DFT results

Crystal & Space group & Case & Theory & Result \\
\hline
CoNiSi$_4$ (cobalt nickel silicide) & R$\bar{3}$m, rhombohedral & uniaxially strained by -0.75% along [11$\bar{2}$0] & PBE & lattice constant a 3.806 Å; lattice constant c 18.70 Å; density 4.910 g/cm³; mean distance to the nearest neighbour 2.309 Å; shortest distance from Ni to its first shell of neighbours 2.338 Å; longest distance from Ni to its first shell of neighbours 2.369 Å \\
InBN2 & R3m & - & PET-MAD-S 1.6 (machine-learned potential) & lowest optical phonon at the zone centre (negative if imaginary) 161.5 cm⁻¹ \\
arsenic(III) sulfide & - & freestanding sheet, ΔL/L$_0$ = +2% along the in-plane direction orthogonal to a shortest lattice vector, other dimensions clamped & HSE06@PBE & electron affinity 3.0 eV \\
Ta-Ni-Al compound TaNiAl$_2$ & I$\bar{4}$m2, tetragonal & uniaxially strained by +3% along [110] & PET-MAD-S 1.6 (machine-learned potential) & volume 15 Å³/atom \\